Tl$_2$ZrBr$_6$, thin (001)-oriented layer, ≈12-Å-thick layer with the outermost Br substituted by Cl, indices in the ordered crystal's lattice basis / DFT-HSE06 / EA: 3.6 eV
Fe$_4$B$_3$ (C2/c), (0 0 1)-oriented surface, thickness t = 3.7 Å / DFT (LDA) / average DOS within approximately ±0.2 eV of the Fermi level: 0.821 states/eV per atom / spin polarisation in the vicinity of the Fermi level: -36.08 % / maximum local spin moment: 2.442 μ_B
CaCoSb$_2$ (P4/nmm), Mn substitutional on Co, 1 in every 8 substituted / DFT-PBEsol / substitution energy: 0.6 eV
hexagonal cadmium telluride / Stillinger-Weber (force field) / bulk elastic modulus: 43 GPa [experimental value: CdTe (zincblende, F-43m): bulk modulus = 42.4 GPa]
RhPd$_3$ (I4/mmm), (1 0 0)-oriented surface, thickness t = 3.9 Å / DFT (LDA) / magnetic moment: 0.0 μB/atom
Gd$_3$GaO (Pm$\bar{3}$m) / DFT-HSE06 / magnetic moment: 4.5 μB/atom
In$_2$GaAl$_3$N$_6$ (R3), neutral In-site vacancy (site 1 of 2), 48-atom cell, μ$_i$ = μ$_i$(pure element) / DFT-PBEsol / ΔE$_f$: 6.0 eV
GaAl$_3$PSb$_3$ (R3m), (11$\bar{2}$0)-oriented surface, thickness t = 6.4 Å / DFT-HSE06 / theoretical E$_{gap}$: 0.7 eV
ScRhNiZn (F-43m), Co substituting for Ni, 1 in 8 / DFT-r2SCAN / lattice parameter a: 6.084 Å / average distance from the dopant site to its 8 nearest neighbors: 2.617 Å / lattice volume change on a per-atom basis: -0.263 %
CoPt, (10-10) film, about 9 Å thick, with Al for the outermost Pt / DFT-PBEsol / work function Φ: 5.0 eV
ZrTiTa$_{12}$W$_2$ (Fm$\bar{3}$) / DFT-r2SCAN / average DOS within approximately ±0.4 eV of the Fermi level: 0.907 states/eV per atom / mixing energy relative to TiTa$_6$W and ZrTa$_6$W in the Pm$\bar{3}$ structure: -8.666 meV per atom
TiZr8 (P6/mmm) / OFR2 / average DOS within approximately ±0.4 eV of the Fermi level: 1.057 states/eV per atom
Cd$_5$HgSe$_4$Te$_2$ (Cm), neutral Cd-on-Te antisite defect (next to 4 Cd), 36-atom cell, μ$_i$ = μ$_i$(pure element) / DFT-r2SCAN / ΔE$_f$: 2.9 eV
Ca$_2$ScAg$_3$ (P4/mmm), Cd substitutional on Ag (14-fold site), 1 in every 12 substituted / MS-PBEl / average DOS within approximately ±0.4 eV of the Fermi level: 0.693 states/eV per atom
TiCoCuAl (F$\bar{4}$3m), Ni substitutional on Cu, 1 in every 8 substituted / DFT-PBEsol / substitution energy: -0.7 eV
Hf$_3$GaN$_2$ (P6$_3$/mmc), C substitutional on N, 1 in every 16 substituted / DFT-r2SCAN / average DOS within approximately ±0.4 eV of the Fermi level: 0.361 states/eV per atom
CsTlCu$_2$Cl$_4$ (I222), (1 0 0)-oriented surface, thickness t = 11.1 Å / DFT-PBEsol / EA: 2.6 eV
In$_5$P$_3$Sb$_2$ (C2), (1 0 0)-oriented surface, thickness t = 14.5 Å / DFT-HSE06 / ionization energy: 4.6 eV
Cu$_{14}$InGa (P4/mmm), neutral Cu-site vacancy (site 3 of 5), 32-atom cell, μ$_i$ = μ$_i$(pure element) / DFT-r2SCAN / ΔE$_f$: 0.5 eV
Sc$_4$C$_3$ (I$\bar{4}$3d) / DFT-HSE06 / enthalpy of formation: -0.7 eV/atom
ZrTiSe$_2$Te$_2$ (Pm), 2D slab, 1L / DFT-r2SCAN / theoretical E$_{gap}$: 0.0 eV
Rb$_2$NaMnO$_4$ (P2$_1$/m), (0 1 0)-oriented surface, thickness t = 5.9 Å / DFT-HSE06 / theoretical E$_{gap}$: 3.6 eV
AgCuZn$_2$ (I$\bar{4}$m2) / DFT-PBEsol / average DOS within approximately ±0.4 eV of the Fermi level: 0.228 states/eV per atom
Tl$_2$MnBr$_4$Cl$_2$ (I4/mmm) / DFT-HSE06 (remark: doubtful: it includes the strain energy of another functional's geometry) / mixing energy relative to Tl$_2$MnBr$_6$ and Tl$_2$MnCl$_6$ in the Fm$\bar{3}$m structure: -0.616 meV per atom